DFT results

| crystal | symmetry | system | functional | remark | result |
|---|---|---|---|---|---|
| triclinic Na2BeGeSe3S | P1, No. 1 | +1.5% biaxial strain in the (001) plane | DFT-PBEsol | without LO-TO splitting | highest optical phonon frequency at Γ 539 cm⁻¹ |
| orthorhombic ordered In0.5Al0.5As0.5Sb0.5 | Pmm2, No. 25 | +2.4% uniaxial strain along [010], other dimensions held | hybrid DFT (HSE06) | - | calculated energy band gap 0.5 eV |